Simulation summary

| compound | space group | system | method | frequency below which heat is carried (50%) [cm-1] | frequency below which heat is carried (90%) [cm-1] |
|---|---|---|---|---|---|
| alpha-ThSiO₄ | - | at 600 K | r2SCAN meta-GGA | 61 | 220 |
| cubic YCa₃As₃ | P2₁3 | at 300 K | r2SCAN meta-GGA | 53 | 169 |
| orthorhombic HfCuYS₄ | Imma | at 300 K | r2SCAN meta-GGA | 34 | 112 |
| hexagonal W₃CrS₈ | P6̄m2 | at 600 K | r2SCAN+rVV10 | 112 | 150 |
| Sr2MnSbO6 | I4/m | at 600 K | r2SCAN+U | 75 | 368 |
| rhombohedral MgLa₂SiO₆ | R3̄ | at 600 K | r2SCAN meta-GGA | 123 | 542 |
| Ti2ZnN | P63/mmc | at 600 K | r2SCAN meta-GGA | 108 | 233 |
| SrMo2O2(P2O7)2 | P21/c | at 600 K | r2SCAN+U | 55 | 302 |
| murdochite-type MnMg₆O₈ | - | at 600 K | r2SCAN+U | 125 | 403 |
| orthorhombic ZnCaO₂ | Pnma | at 300 K | r2SCAN meta-GGA | 127 | 298 |
| triclinic Ga₂ZnSeS₃ | P1 | at 600 K | r2SCAN meta-GGA | 47 | 77 |
| monoclinic SbAsTe₃ | C2/m | at 300 K | r2SCAN+rVV10 | 27 | 87 |
| MgZnS2 | P-4m2 | at 300 K | r2SCAN meta-GGA | 57 | 138 |
| tetragonal EuCaRb₂Sb₂ | P4̄m2 | at 300 K | r2SCAN+rVV10 | 24 | 77 |
| clinoenstatite (MgSiO₃) | - | at 300 K | r2SCAN meta-GGA | 92 | 278 |
| orthorhombic PdF₄ | Fdd2 | at 600 K | r2SCAN meta-GGA | 50 | 147 |